Computed values

compound & space group & case & theory & remark & result \\
\hline
bare C54-TiSi2(001) & - & surface Ti atom (bonded to H and 7 Si, and to N and Si of the adsorbate; 0.1 Å above the adsorbate-free surface's top heavy atom) beside reacted trisilylamine (split into H8NSi3 (on Si and Ti) and H (on Si and Ti)), coverage 0.64 per nm² & PBEsol ΔSCF on r2SCAN+rVV10 geometries & its lab check passed, but had no case like this; the thin slab distorts; the surface is metastable, as it has a lower form; its calibration, in a metal, may not carry over; other products may be lower & binding energy of the Ti 2p3/2 photoemission line (zero at the Fermi level, calibrated using one measured line) 453.96 eV \\
α-quartz silica & - & F$_{\mathrm{O}}$–Ge$_{\mathrm{Si}}$, charge 0, spin 1/2, about C1 symmetry, nucleus: O with 2 Si at 1.61 to 1.62 Å, 2.8 Å from the atom with the most spin & hybrid DFT (HSE06) & - & p contribution to the site's PAW-sphere spin magnetisation 0.039 electrons \\
Si(110):H with one H on every atop site & - & band of the bend of SiH bonded to three Si (4 modes per cell) at the reacting site after the step Si-H* + SiMe3(NMe2) → Si-SiMe3* + HNMe2, cell area 1.3 nm² & r2SCAN+rVV10 & not checked against measurements; this method's intensities are noisy on Si and Ge, and weak ones by twofold or more; the product may have lower forms & IR intensity per cell with the field normal to the surface 1.1 km/mol \\
beta-silicon nitride & - & Ti$_{\mathrm{i}}$ defect, using elemental reference phases for the atomic chemical potentials & r2SCAN with HSE06 band edges & a lower state may be missing; not checked against measurements & midgap formation energy 2.57 eV; favored charge state for the Fermi level at the gap center 1 e \\
a-In-Zn-O (cation ratio In:Zn = 2:1) & - & O atom (bonded to 4 In; 4.00 Å from the defect) at interstitial H (charge -1; as a hydroxyl; nearest metals In at 2.6 Å, Zn at 2.7 Å, In at 2.7 Å, In at 2.7 Å and Zn at 2.8 Å) & DFT (r2SCAN) & not checked against measurements; a learned potential made the glass; it may ionize in a larger cell; metals trap two of the electrons, and in HSE06 such forms are almost never as stable as charge +1; without the cell's charged background, about 0.2 eV higher per unit of positive charge; with the core hole its sign may differ & initial-state contribution to the O 1s binding energy shift from the average over O atoms in the defect-free film 0.17 eV; initial-state O 1s core-level shift (CLS) from the same atom's binding energy in the pristine structure 0.16 eV \\
amorphous WO$_3$ with 4.1 OH/nm² (model of the native oxide on W) & - & HfCl4 adsorbed, lateral cell area 1.46 nm², under 10 Pa of gas & transition-state theory on optB88-vdW//r2SCAN+rVV10 & not checked against measurements; one patch of a glass that a learned potential made & common logarithm of the fraction of sites occupied by the intact molecule at equilibrium at 250 °C, disregarding reactions -2.3 \\
thermal ALD of Ni2Si on Ni-terminated δ-Ni2Si(100) (axes b < a < c) from Ni(CH2CHCH2)Cp, then Si3H8 & - & doses: 10 Pa for 2 s then 100 Pa for 10 s, with 5 s purges & a mean-field microkinetic model on optB88-vdW//rev-vdW-DF2 (worse than guessing on published processes) & this model missed its lab check; growth from the precursor alone may be false; the precursor already loosens a ligand as it lands; the model has no sink for the precursor's carbon, so any that stays limits growth; saturation is unsure, as dense layers rebuild the surface; no growth of Ni2Si, with solid C favoured; that may be false, as this functional puts deposition too far uphill & net growth per cycle (GPC) of Ni at 400 °C 0.00 atoms/nm²; net growth per cycle (GPC) of Si at 400 °C 0.00 atoms/nm² \\
regular O site near the interface between amorphous InGaZnO$_4$ and amorphous HfO$_2$ on top of it & - & 4.0 Å into the amorphous InGaZnO4 from interface 1, total charge +1, reaction: O-H → H on another O, sought towards the channel's middle & HISS & one path at one site in one model; an end point may not be fully relaxed; may include a change elsewhere in the stack; not checked against measurements & backward barrier 0.34 eV \\
hafnium oxide & Pca2$_1$ & N$_{\mathrm{O}}$ defect, charge 0, spin 1/2, on the O site with 3 Hf at a mean 2.10 Å, about C1 symmetry, nucleus: Hf with 6 O at 2.04 to 2.23 Å and 1 N at 2.18 Å, 2.18 Å from the atom with the most spin & DD-PBE0 on HSE06 geometries & the electron may be partly the host's own; the isotropic part lacks core polarization & ¹⁷⁷Hf isotropic hyperfine parameter a$_{iso}$ -17.0 MHz; axial hyperfine constant b of hafnium-177 with A∥ = a + 2b -0.66 MHz \\
gas-phase dissociative ionization e⁻ + GaMe3(NHMe2) → GaMe2(NHMe2)⁺ + CH3 + 2 e⁻ & - & - & PBE0-D3(BJ)//ωB97X-D3(BJ) & not checked against measurements & reaction threshold energy from thermochemistry at 0 K 7.98 eV \\
a-SiCN:H (39 at.% H, Si$_{36}$N$_{22}$C$_{28}$H$_{54}$) & - & reaction Si-H + H2S → Si-SH + H2 of one molecule with one Si-H bond, at one 1.5 Å bond picked for a low product, with the attacked Si bonded to 1 H, 1 N and 2 C, and the leaving H to 1 Si & r2SCAN on r2SCAN+rVV10 geometries & not checked against measurements; the glass is a bond-switching model & energy of the pre-reaction complex relative to the gas-phase molecule and the bare glass -0.18 eV \\
bare C54-TiSi$_2$(001) vs. a-HfO$_2$ (6.7 OH/nm²) & - & initial uptake of tetrakis(dimethylamido)hafnium after the inhibitor bis(dimethylamino)dimethylsilane (100 Pa; a layer with a one-molecule gap in each cell wherever it stays), P$_{prec}$ = 10 Pa & transition-state theory on optB88-vdW//r2SCAN+rVV10 (no better than guessing on published processes) & r2SCAN+rVV10 missed its lab check on sticking probabilities; first steps on ideal surfaces, not a film's selectivity; one patch of a glass that a learned potential made; the slab has a lower form; this approach missed its lab check on selectivity; uptake on HfO2 may be too high; uptake on TiSi2(001) may be too high & log10 of the uptake rate on TiSi$_2$(001) over that on HfO$_2$ at 150 °C 0.0; log10 of the uptake rate on TiSi$_2$(001) over that on HfO$_2$ at 250 °C 0.0; log10 of the uptake rate on TiSi$_2$(001) over that on HfO$_2$ at 350 °C 0.0 \\